PBEsol predicts that the (001) facet of K2NiF4-type potassium tetrafluorocobaltate(II) (13.0 Å thick layer) has a density of states within about 0.2 eV of the Fermi level of 0.700 states/eV per atom, a spin polarisation near the Fermi level of -99.97 % and a largest spin moment on one atom of 2.613 μB.